- NiAuO<sub>2</sub> (space group P6<sub>3</sub>/mmc): r2SCAN+rVV10 net magnetic moment 0.25 μB/atom
- CrZnP (space group Pnma): DFT (r2SCAN) net magnetic moment 0.00 μB/atom
- YbIF (space group P4/nmm): DFT (PBE) net magnetic moment 0.00 μB/atom
- LiFe<sub>2</sub>VO<sub>6</sub> (space group R3): r2SCAN+U net magnetic moment 0.00 μB/atom
- ordered In<sub>0.5</sub>Al<sub>0.5</sub>F<sub>2</sub> (space group P4/mbm): DFT (r2SCAN) net magnetic moment 0.00 μB/atom
- K2Cd3Te4 (space group P42/mcm): r2SCAN+rVV10 net magnetic moment 0.00 μB/atom
- potassium chromate(V) (space group Pnma): r2SCAN+U (remark: the magnetic order is undecided) net magnetic moment 0.00 μB/atom
- Cs<sub>2</sub>PbSnF<sub>6</sub> (space group Fm-3m): DFT (r2SCAN) net magnetic moment 0.00 μB/atom
- RbLiSi2 (space group Fd-3m): DFT (r2SCAN) net magnetic moment 0.00 μB/atom
- SrPdSb (space group Pnma): DFT (r2SCAN) net magnetic moment 0.00 μB/atom
- GdThN<sub>2</sub> (space group I4<sub>1</sub>/amd): DFT (r2SCAN) net magnetic moment 0.00 μB/atom
- aluminium metaborate (space group I2<sub>1</sub>2<sub>1</sub>2<sub>1</sub>): DFT (PBE) net magnetic moment 0.00 μB/atom